DFT results

Q: What does r2SCAN+U+rVV10 give for Rb2NaTiCl6 (C2/m)?
A: The first-neighbor distance r(Ti–Cl) is 2.43 angstrom, the first-neighbor distance r(Na–Cl) is 2.68 angstrom and the first-neighbor distance r(Rb–Cl) is 3.43 angstrom.

Q: What does DFT (r2SCAN) give for Sc2Sn (Cmcm)?
A: The magnetization is 0.040 T and the spin polarization at E_F is 40 %.